Calculated properties

Formula & Symmetry & System & Method & Remark & Result \\
\hline
ZrC & Fm-3m & dissolved Sb, rich limits set by the pure elements or spontaneous vacancies, ignoring other compounds & DFT-r2SCAN & this method missed its lab check; this route is in doubt & equilibrium activation energy of diffusion by Zr vacancies, from its most stable site (Zr-rich) 11.57 eV; equilibrium activation energy of diffusion by Zr vacancies, from its most stable site (C-rich) 8.83 eV \\
ZrN & Fm$\bar{3}$m, cubic & Sb solute, chemical potentials bounded by the elemental phases or spontaneous vacancy formation, competing compounds not considered & PBEsol on r²SCAN geometries & the same calculation in r2SCAN missed its lab check & equilibrium activation energy of diffusion by Zr vacancies, from its most stable site (Zr-rich) 7.35 eV; equilibrium activation energy of diffusion by N vacancies, from its most stable site (Zr-rich) 3.03 eV; equilibrium activation energy of diffusion by Zr vacancies, from its most stable site (N-rich) 3.99 eV; equilibrium activation energy of diffusion by N vacancies, from its most stable site (N-rich) 11.56 eV \\
ZrB$_{2}$ & P6/mmm, hexagonal & Ti solute, chemical potentials bounded by the elemental phases or spontaneous vacancy formation, competing compounds not considered & DFT-r2SCAN & this method missed its lab check; may not be converged with the cell's size; this route is in doubt & equilibrium activation energy of diffusion by Zr vacancies, from its most stable site (Zr-rich) 10.98 eV; equilibrium activation energy of diffusion by Zr vacancies, from its most stable site (B-rich) 7.78 eV \\